{"compound": "gas-phase reaction Rh(EtCp)(CO)2 + H2 → RhH(CO)2 + EtCpH", "method": "ωB97M(2)//PBE0-D3(BJ)", "remark": "not checked against measurements", "reaction enthalpy at 298 K [kJ mol⁻¹]": 210.1}
{"compound": "gas-phase reaction Te(NHMe)2 → TeH(NHMe) + HN=CH2", "method": "ωB97M-V//PBE0-D3(BJ)", "remark": "not checked against measurements", "reaction enthalpy at 298 K [kJ mol⁻¹]": 80.9, "ΔrG (298 K, 1 bar) [kJ mol⁻¹]": 31, "ΔrG (500 K, 1 bar) [kJ mol⁻¹]": -3, "ΔrG (700 K, 1 bar) [kJ mol⁻¹]": -37}
{"compound": "gas-phase reaction TaI4 → TaI3 + I", "method": "ωB97M(2)//PBE0-D3(BJ)", "remark": "not checked against measurements", "reaction enthalpy at 298 K [kJ mol⁻¹]": 308.2}
{"compound": "gas-phase reaction WCl5 → WCl4 + Cl", "method": "ωB97M(2)//PBE0-D3(BJ)", "remark": "spin-orbit coupling is treated only roughly", "reaction enthalpy at 298 K [kJ mol⁻¹]": 270.4}
{"compound": "gas-phase reaction In(NEtMe)3 → In(NHMe)(NEtMe)2 + C2H4", "method": "ωB97M-V//PBE0-D3(BJ)", "remark": "not checked against measurements", "reaction enthalpy at 298 K [kJ mol⁻¹]": 79.1, "ΔrG (298 K, 1 bar) [kJ mol⁻¹]": 27, "ΔrG (500 K, 1 bar) [kJ mol⁻¹]": -9, "ΔrG (700 K, 1 bar) [kJ mol⁻¹]": -45}
{"compound": "the gas-phase reaction AlBrI2 → AlI2 + Br", "method": "RPBE//PBE0-D3(BJ)", "remark": "not checked against measurements", "reaction enthalpy at 298 K [kJ mol⁻¹]": 355.2}
{"compound": "gas-phase reaction SiCl(CH3)3 + cyclo[NHSiH2NHSiH2] → Si(CH3)3(NHSiH2NHSiH2Cl)", "system": "second reactant: a molecular model of a silazane ring of two Si; surface modeled: silicon nitride", "method": "CCSD(T)//ωB97X-D3(BJ)", "remark": "not checked against measurements; a structure keeps a stray imaginary mode", "enthalpy of reaction at 298 K [kJ mol⁻¹]": -95.6}
{"compound": "the gas-phase oxidative addition Mo(C6H6)(CO)2 + SiH4 → MoH(C6H6)(SiH3)(CO)2", "method": "PBE0-D3(BJ)//ωB97X-D3(BJ)", "remark": "the same calculation in ωB97M-V missed its lab check on transition metals' reaction enthalpies; the bond is only partly broken in the product", "enthalpy of reaction at 298 K [kJ mol⁻¹]": -137.9}
{"compound": "gas-phase addition pathway from OsO4 + BH3 to OsH(O)3(BH2O)", "method": "PBE0-D3(BJ)//ωB97X-D3(BJ)", "remark": "not checked against measurements", "enthalpy of reaction at 298 K [kJ mol⁻¹]": -76.7}
{"compound": "gas-phase reaction In(hfac)3 + H2O → In(OH)(hfac)2 + Hhfac", "system": "hfac: hexafluoroacetylacetonato", "method": "r2SCAN-D4//PBE0-D3(BJ)", "remark": "not checked against measurements", "reaction enthalpy at 298 K [kJ mol⁻¹]": 101.6}
{"compound": "gas-phase ligand exchange between Ga(CH3)3 and AlH(CH3)2 to form GaH(CH3)2 and Al(CH3)3", "method": "r2SCAN-D4//ωB97X-D3(BJ)", "remark": "not checked against measurements", "enthalpy of reaction at 298 K [kJ mol⁻¹]": -13.3}
{"compound": "gas-phase reaction CH3CHCCCH2 → CH3CCCCH + H2", "method": "r2SCAN+rVV10//PBE0-D3(BJ)", "remark": "not checked against measurements", "reaction enthalpy at 298 K [kJ mol⁻¹]": 147.9}
{"compound": "the gas-phase reaction TiHBr3 → TiBr2 + HBr", "method": "r2SCAN-D4//PBE0-D3(BJ)", "remark": "not checked against measurements", "reaction enthalpy at 298 K [kJ mol⁻¹]": 248.2}
{"compound": "gas-phase reaction Mn(MeCp)(CO)3 + HF → MnF(CO)3 + MeCpH", "method": "r2SCAN-D4//PBE0-D3(BJ)", "remark": "not checked against measurements", "reaction enthalpy at 298 K [kJ mol⁻¹]": 177.9}
{"compound": "gas-phase reaction In(NEtMe)3 → InH(NEtMe)2 + MeN=CHMe", "method": "PBE0-D3(BJ)", "remark": "not checked against measurements", "reaction enthalpy at 298 K [kJ mol⁻¹]": 73.2, "reaction entropy change at 298 K, 1 bar [J/(mol K)]": 186}
{"compound": "gas-phase reaction Hdmap → CH3NCH2CH(CH3)OH + CH3", "system": "Hdmap: 1-dimethylamino-2-propanol", "method": "CCSD(T)//PBE0-D3(BJ)", "remark": "not checked against measurements", "reaction enthalpy at 298 K [kJ mol⁻¹]": 325.3}